Relaxed structures from a DFT study of N on O's site next to N on O's site in LaAlO3 (R-3c)

They can include metastable forms, forms that only their symmetry keeps from distorting, and reference structures, such as a clean host or a free molecule. Many lattices were held, and may come from another functional. Learned potentials proposed many of the starting structures, and made any amorphous part.

A supercell with the defect (32 Al, 32 La, 2 N and 94 O atoms), relaxed in r2SCAN:
160
Lattice="0 0 -13.1112 0 -12.3987 4.3704 -10.7376 6.1994 4.3704" pbc="T T T"
Al -5.386 3.11 -10.915
O -1.216 -2.085 -9.996
O -2.837 0.002 -9.867
La 0 -9.329 -9.764
O -0.176 -4.637 -9.841
O -3.924 -2.489 -9.814
Al -2.687 -7.738 -8.738
Al -5.368 -3.103 -8.735
O -1.385 -8.636 -7.66
O -2.516 -6.181 -7.664
O -1.446 -3.689 -7.704
O -5.199 -1.541 -7.661
O -1.421 0.649 -7.655
O -7.899 3.1 -7.663
La -2.762 -10.755 -7.612
O -4.101 -8.362 -7.617
La 0.001 -6.192 -7.649
O -4.118 -4.017 -7.637
O -6.786 -3.722 -7.635
La -8.059 -1.558 -7.638
La -2.686 -1.53 -7.65
O -6.788 0.641 -7.644
O -9.477 0.908 -7.642
O -4.094 0.911 -7.642
La -5.371 3.1 -7.644
O -9.465 5.272 -7.611
Al -8.036 -4.647 -6.558
Al -2.689 -4.641 -6.566
Al -5.37 -0.003 -6.557
Al -0.006 0.001 -6.558
Al -8.047 4.646 -6.548
O -1.266 -10.203 -5.481
O -5.539 -7.75 -5.453
O -3.94 -5.571 -5.465
O -6.616 -5.282 -5.47
O -1.268 -5.282 -5.479
La -5.36 -3.096 -5.464
O -2.836 -3.103 -5.468
O -6.638 -0.926 -5.483
O -1.268 -0.921 -5.475
O -9.328 -0.636 -5.456
O -3.946 -0.645 -5.47
La -8.052 1.549 -5.466
O -5.533 1.538 -5.454
O -9.296 3.719 -5.464
O -3.974 -9.922 -5.425
La -2.685 -7.737 -5.448
O -0.183 -7.747 -5.439
O -8.227 -3.101 -5.439
La -2.69 1.542 -5.45
Al -2.685 -10.841 -4.369
Al -10.547 -6.209 -4.376
Al -5.369 -6.201 -4.372
Al -0.005 -6.2 -4.37
Al -2.685 -1.555 -4.374
Al -8.052 -1.537 -4.367
Al -10.731 3.122 -4.404
O -2.509 -9.293 -3.277
O -4.099 -7.108 -3.28
O -6.786 -6.836 -3.269
O -10.398 -4.595 -3.259
La -7.985 -4.622 -3.258
O -5.215 -4.648 -3.288
La -2.684 -4.649 -3.275
O -1.405 -2.451 -3.28
O -6.777 -2.439 -3.276
O -4.111 -2.2 -3.298
O -7.878 0.03 -3.307
La -5.375 -0.005 -3.275
O -2.533 0 -3.28
O -9.486 2.2 -3.281
O -4.072 2.204 -3.298
O -6.774 2.474 -3.264
O -10.591 4.667 -3.315
La -8.058 4.651 -3.287
O -1.415 -6.839 -3.242
O -9.451 -2.122 -3.231
Al -2.692 -7.76 -2.169
Al -10.709 -3.079 -2.17
Al -5.359 -3.1 -2.183
Al -8.061 1.551 -2.193
Al -2.745 1.509 -2.122
O -0.182 -10.867 -1.058
O -3.968 -8.675 -1.117
O -6.635 -8.389 -1.089
O -8.221 -6.195 -1.078
La -5.359 -6.201 -1.088
O -2.844 -6.222 -1.071
La 0 -6.218 -1.085
La -10.727 -6.14 -1.113
O -6.639 -4.018 -1.099
O -1.259 -4.023 -1.102
O -3.961 -3.784 -1.107
O -5.538 -1.572 -1.078
La -8.052 -1.538 -1.085
La -2.668 -1.545 -1.116
O -9.336 0.63 -1.113
O -4.075 0.649 -1.137
O -6.683 0.892 -1.083
La -10.734 3.099 -1.102
O -8.207 3.096 -1.108
La -5.395 3.088 -1.095
O -1.305 -8.44 -1.018
O -9.318 -3.703 -1.036
N -1.418 0.665 -0.734
Al -5.365 -9.298 -0.002
Al -8.053 -4.645 0.013
Al -2.687 -4.65 -0.006
Al -5.402 -0.008 0.004
Al -8.05 4.644 -0.015
N -1.542 -0.3 0.621
La -2.677 -7.776 1.117
O -5.188 -7.74 1.082
O -6.783 -5.564 1.089
O -1.423 -5.552 1.093
O -9.477 -5.276 1.112
O -4.095 -5.269 1.113
La -10.736 -3.096 1.105
O -7.881 -3.104 1.109
La -5.387 -3.11 1.083
O -2.522 -3.047 1.056
O -9.48 -0.911 1.101
O -4.203 -0.93 1.145
O -6.824 -0.632 1.094
O -10.591 1.546 1.071
La -8.059 1.543 1.084
O -5.26 1.564 1.095
O -6.788 3.748 1.091
O -9.454 3.976 1.052
La -10.734 6.163 1.104
O -1.343 -10.037 1.273
Al -5.368 -6.201 2.186
Al -0.006 -6.206 2.188
Al -8.056 -1.558 2.193
Al -2.778 -1.548 2.173
Al -10.712 3.077 2.171
O -9.3 2.389 3.246
O -2.883 -9.297 3.293
O -6.637 -7.122 3.259
O -1.275 -7.122 3.263
O -9.326 -6.846 3.273
O -3.953 -6.833 3.286
La -8.054 -4.655 3.286
O -5.539 -4.659 3.291
La -2.688 -4.664 3.272
O -9.335 -2.477 3.272
O -6.623 -2.194 3.278
O -8.204 -0.035 3.305
La -5.395 0.004 3.279
O -6.644 2.187 3.278
O -10.723 4.591 3.253
La -8.041 4.609 3.256
Al -10.727 -3.13 4.412
Al -8.052 1.532 4.37
O -7.883 -6.203 5.447
La -10.728 3.082 5.428
La -5.37 -6.198 5.464
O -9.442 -4.021 5.457
O -10.581 -1.56 5.467
O -9.272 -5.564 7.62
